DFT results

crystal & space group & system & functional & remark & overall energy of reaction per atom etched [eV] \\
\hline
YF$_3$(010) & - & reaction Y* + 3 F* + 2 Al(CH3)3(g) → Y vacancy + YF(CH3)2(g) + 2 AlF(CH3)2(g) at a top Y atom (originally bonded to 8 F), 1.66 nm² cell & rev-vdW-DF2//r²SCAN+rVV10 & r2SCAN+rVV10 missed its lab check on which materials etch & 6.77 \\
fluorinated α-Al$_2$O$_3$(0001) with 15.3 F/nm² & - & reaction Al* + 3 F* + 3 C2H6(g) → Al vacancy + Al(C2H5)3(g) + 3 HF(g) at a top Al atom (originally bonded to 3 O and 3 F), 1.37 nm² cell & r²SCAN+rVV10 & this method missed its lab check on which materials etch & 11.12 \\
CoCl2(10-14) & - & reaction Co* + 2 Cl* + 2 HCOOH(g) → Co vacancy + Co(HCOO)2(g) + 2 HCl(g) at a top Co atom (originally bonded to 5 Cl), 1.49 nm² cell & HSE06-D3(BJ)//r²SCAN+rVV10 & r2SCAN+rVV10 missed its lab check on which materials etch & 3.44 \\
ScF$_3$(100) at its fivefold site & - & reaction Sc* + 3 F* + 3 CH3OH(g) → Sc vacancy + Sc(OCH3)3(g) + 3 HF(g) at a top Sc atom (originally bonded to 5 F), 1.62 nm² cell & r²SCAN+rVV10 & this method missed its lab check on which materials etch; the vacancy's form may be peculiar to r2SCAN+rVV10 & 7.03 \\
beta-ZrF$_4$ (-111) & - & reaction Zr* + 4 F* + 3 HBr(g) → Zr vacancy + ZrFBr3(g) + 3 HF(g) at a top Zr atom (originally bonded to 6 F), 1.80 nm² cell & RPBE//r²SCAN+rVV10 & r2SCAN+rVV10 missed its lab check on which materials etch & 1.23 \\
CuCl$_2$ in its bulk form & C2/m & etch reaction CuCl2(s) + TMEDA(g) → CuCl2(TMEDA)(g) (TMEDA = tetramethylethylenediamine) & rev-vdW-DF2//r²SCAN+rVV10 & only r2SCAN+rVV10 has a lab check's verdict & -0.09 \\
F-terminated wurtzite ZnO(10-10) with 11.9 F/nm² & - & reaction Zn* + 2 F* + 2 iPrOH(g) → Zn vacancy + Zn(OiPr)2(g) + 2 HF(g) at a top Zn atom (originally bonded to 4 F and 1 O), 1.34 nm² cell & ωB97M-V//r²SCAN+rVV10 & r2SCAN+rVV10 missed its lab check on which materials etch; the surface is metastable, as it has a lower form & 3.35 \\
NiCl$_2$ in its bulk form & R-3m & etch reaction NiCl2(s) + HBr(g) → NiClBr(g) + HCl(g) & ωB97M-V//r²SCAN+rVV10 & only r2SCAN+rVV10 has a lab check's verdict & 2.48 \\